DFT results

Q: What does r2SCAN meta-GGA give for B for Si in plane 2 (site 1, with 1 Ti and 4 Si as neighbours) at a contact of amorphous Ti0.50Si0.50 on Si, sample 11?
A: The ΔV on dopant incorporation is -15.5 Å³, the E_res after dopant removal is 0.00056 eV and the absolute residual volume change after dopant removal is 0.096 Å³.

Task: estimate the r2SCAN meta-GGA result for substitutional Ga on Si site 10 (6 Ti and 2 Si neighbors) in the film of the amorphous Ti0.50Si0.50/Si contact (sample 15).
Answer: ΔV on dopant incorporation 1.77 Å³, E_res after dopant removal 0.0015 eV and absolute residual volume change after dopant removal 0.23 Å³